Computed values

monoclinic In5BAs6 [#6] by PBEsol → reflectance at 589 nm 39.76 %, refractive index at 589 nm 3.922, extinction coefficient at 589 nm 1.347, refractive index at 193 nm 1.009, extinction coefficient at 193 nm 2.374
tetragonal ordered CuSe0.5Te0.5 [#122] by PBEsol → reflectance at 589 nm 78.66 %, refractive index at 589 nm 0.322, extinction coefficient at 589 nm 2.069, refractive index at 193 nm 1.532, extinction coefficient at 193 nm 1.702
monoclinic Se2Te [#5] by r2SCAN+rVV10 → reflectance at 589 nm 48.81 %, refractive index at 589 nm 4.921, extinction coefficient at 589 nm 1.841, refractive index at 193 nm 1.560, extinction coefficient at 193 nm 1.324
ScInMnMoO6 [R3] by r2SCAN (remark: doubtful: two programs disagree under PBEsol) → reflectance at 589 nm 12.21 %, extinction coefficient at 589 nm 0.024
Pd3Al [P4/mbm] by PBEsol → reflectance at 589 nm 62.56 %, refractive index at 589 nm 3.274, extinction coefficient at 193 nm 1.483
Sc2PdPt3Zn3 [Cm] by PBEsol → reflectance at 589 nm 56.02 %, refractive index at 589 nm 2.911, extinction coefficient at 589 nm 3.344, refractive index at 193 nm 1.489, extinction coefficient at 193 nm 2.189
rhombohedral Pt4Bi3SbAs4 [#146] by PBEsol → reflectance at 589 nm 59.20 %, refractive index at 589 nm 4.481, extinction coefficient at 589 nm 3.727, refractive index at 193 nm 1.319, extinction coefficient at 193 nm 2.297
tetragonal Zn2GeO4 [#122] by HSE06 → reflectance at 589 nm 7.538 %, refractive index at 589 nm 1.757, extinction coefficient at 589 nm 0.000, refractive index at 193 nm 1.887, extinction coefficient at 193 nm 0.243; vs expt.: Zn2GeO4 (R-3): refractive index 1.802 (at 589 nm, greatest principal value)
tetragonal Rh3CoAl4 [#123] by SCAN → reflectance at 589 nm 48.37 %, refractive index at 589 nm 2.806, extinction coefficient at 589 nm 2.693, refractive index at 193 nm 2.557, extinction coefficient at 193 nm 1.540
monoclinic Ti3MoGe8 [#6] by PBEsol → reflectance at 589 nm 48.13 %, refractive index at 589 nm 4.118, extinction coefficient at 589 nm 2.358, refractive index at 193 nm 1.246, extinction coefficient at 193 nm 2.953
monoclinic LaPt4Al3 [#12] by PBEsol → reflectance at 589 nm 64.95 %, refractive index at 589 nm 2.011, extinction coefficient at 589 nm 3.727, extinction coefficient at 193 nm 1.727
cubic HfTaAl4 [#216], scandium on the hafnium site (Sc_Hf), 1-in-4 replacement by r2SCAN → reflectance at 589 nm 55.21 %, refractive index at 589 nm 4.078, extinction coefficient at 589 nm 3.261, refractive index at 193 nm 1.421, extinction coefficient at 193 nm 2.547
tetragonal Mg2AgGaS4 [#121] by HSE06+BSE → reflectance at 589 nm 17.35 %, refractive index at 589 nm 2.428
orthorhombic HfAl2Ga [#22] by PBEsol → reflectance at 589 nm 52.78 %, refractive index at 589 nm 5.275, refractive index at 193 nm 0.923, extinction coefficient at 193 nm 2.820
cubic Li2RhAl [#216] by LAK → reflectance at 589 nm 67.49 %, refractive index at 589 nm 1.765, refractive index at 193 nm 1.126, extinction coefficient at 193 nm 1.170
orthorhombic MoGe2 by TPSS → reflectance at 589 nm 50.98 %, refractive index at 589 nm 5.503, extinction coefficient at 589 nm 1.617, refractive index at 193 nm 1.691, extinction coefficient at 193 nm 3.334
orthorhombic ordered Zn0.5Cd0.5Se [#31] by B1WC (remark: doubtful: the k-mesh, or the interpolation on it, may be too coarse) → reflectance at 589 nm 22.87 %, refractive index at 589 nm 2.816, extinction coefficient at 589 nm 0.207
monoclinic SrAsP2 [#8] by PBEsol → reflectance at 589 nm 42.07 %, refractive index at 589 nm 4.172, extinction coefficient at 589 nm 1.435, refractive index at 193 nm 1.594, extinction coefficient at 193 nm 2.451
tetragonal Ba4SnS5 [#87] by PBEsol (remark: doubtful) → reflectance at 589 nm 20.22 %, extinction coefficient at 589 nm 0.057
monoclinic MoVPtWSe8 [#3] by MN15-L → reflectance at 589 nm 37.44 %, refractive index at 589 nm 3.347, extinction coefficient at 589 nm 1.582, refractive index at 193 nm 1.670, extinction coefficient at 193 nm 1.769
monoclinic Ba4SnTe3S12 [#6] by HSEsol (remark: doubtful: the result may have an error that comes from the set-up or the analysis) → reflectance at 589 nm 32.27 %, refractive index at 589 nm 3.585, extinction coefficient at 589 nm 0.387, refractive index at 193 nm 1.938, extinction coefficient at 193 nm 1.931
LiRhSe2 [P-3m1], neutral Rh interstitial, 36-atom cell by r2SCAN → reflectance at 589 nm 45.20 %, refractive index at 589 nm 3.532, extinction coefficient at 589 nm 2.289, refractive index at 193 nm 2.041
tetragonal HfGeO4 [#125] by LAK → reflectance at 589 nm 12.11 %, refractive index at 589 nm 2.067, extinction coefficient at 589 nm 0.000, refractive index at 193 nm 2.721, extinction coefficient at 193 nm 0.361
orthorhombic ordered MgAs0.5Sb1.5 [#36] by PBEsol → reflectance at 589 nm 38.85 %, refractive index at 589 nm 3.699, extinction coefficient at 589 nm 1.454, refractive index at 193 nm 0.914, extinction coefficient at 193 nm 2.272
SrAu3Ga [P4/nmm] by r2SCAN → reflectance at 589 nm 60.21 %, refractive index at 589 nm 2.150, extinction coefficient at 589 nm 3.420, extinction coefficient at 193 nm 1.449
orthorhombic ordered VSe0.5S0.5 [#26] by LDA → reflectance at 589 nm 46.81 %, refractive index at 589 nm 3.316, extinction coefficient at 589 nm 2.512, refractive index at 193 nm 1.671, extinction coefficient at 193 nm 2.270
cubic SrAu4In [#216], potassium on the strontium site (K_Sr), 25% K doping by WC (remark: doubtful: the k-mesh, or the interpolation on it, may be too coarse) → reflectance at 589 nm 69.89 %, refractive index at 589 nm 1.695, extinction coefficient at 589 nm 3.906
monoclinic Sc3RhNi2Si2Ge [#6] by PBEsol → reflectance at 589 nm 47.05 %, refractive index at 589 nm 3.320, extinction coefficient at 589 nm 2.533, refractive index at 193 nm 1.678, extinction coefficient at 193 nm 2.025
tetragonal WFe3Si2 [#123] by r2SCAN → reflectance at 589 nm 54.31 %, refractive index at 193 nm 2.545
tetragonal ordered Hf0.25Zr0.75O2 [#121], neutral hafnium self-interstitial (Hf_i), supercell size: 24 atoms by r2SCAN (remark: doubtful: two programs disagree under PBEsol) → reflectance at 589 nm 38.99 %, extinction coefficient at 589 nm 2.037
tetragonal V6CrRu [#123] by PBEsol → reflectance at 589 nm 63.44 %
monoclinic ordered Hf0.5Zr1.5TiN2 [#8] by r2SCAN → reflectance at 589 nm 51.68 %, refractive index at 589 nm 2.873, extinction coefficient at 589 nm 2.964, refractive index at 193 nm 2.122, extinction coefficient at 193 nm 1.630